Calculations on MoNi14Pt (space group Amm2) with r2SCAN yield a mean atomic volume of 11.3 Å³ per atom.
With r2SCAN+rVV10, we obtain for Rb6RaI8 (space group Fm-3m) a rubidium 4p occupation number per atom of 6.0, an occupied Rb 4p band centre relative to the VBM of -9.37 eV, an iodine 5p occupation number per atom of 5.8 and an occupied I 5p band centre relative to the VBM of -0.45 eV.